Cu3AgHg2Si2Se4Te4 [C2] was studied in MACE-MPA-0+D3(BJ) (machine-learned potential), where its transverse sound velocity vt of the polycrystalline aggregate equals 1.482 km/s and its elastic Debye temperature θD equals 168.4 K.
Within GGA-PBEsol, Ge₆Na [Cmcm, no. 63] is found to have a transverse sound velocity vt of the polycrystalline aggregate of 1.836 km/s and an elastic Debye temperature θD of 219.1 K.